Calculated properties

Calculations on palmierite-type Ba₃P₂O₈(011̄5) covered by hexagonal Na₃Sb(101̄1) with r2SCAN+rVV10 yield a work of separation of 0.77 J/m2, a shortest interfacial contact distance of 2.19 angstrom and an interface dipole (ID) of -0.50 eV.
With r2SCAN+rVV10 with HSE06 band edges, we obtain for tetragonal AgAlS₂(101) deposited on tetragonal Cu₂CdGeSe₄(001) a valence-band offset (AgAlS₂ minus Cu₂CdGeSe₄) of -0.90 eV and a conduction-band offset (AgAlS₂ minus Cu₂CdGeSe₄) of 1.46 eV.
Calculations on SnS/HfS₂ bilayer with HSE06 with r2SCAN's spin-orbit shift yield a computed band gap E_g of HfS₂ of 2.007 eV and a computed band gap E_g of SnS of 2.126 eV.
With r2SCAN meta-GGA, we obtain for MoSi2 on Si(001), with segregated W a γ_int of 1.55 J/m2.